Calculations on gaseous CF3NF2⁻ (doublet, much stretched, anion of: pentafluoromethylamine) with ωB97X-D3(BJ) yield a Hirshfeld spin population ρ<sub>spin</sub>(C) of 0.03 and a Hirshfeld spin population ρ<sub>spin</sub>(N) of 0.55. Calculations on gaseous CF3SF5⁺ (doublet, in loosely held pieces, cation of: trifluoromethylsulfur pentafluoride) with ωB97X-D3(BJ) yield a Hirshfeld spin population ρ<sub>spin</sub>(C) of 0.00 and a Hirshfeld spin population ρ<sub>spin</sub>(S) of 0.46.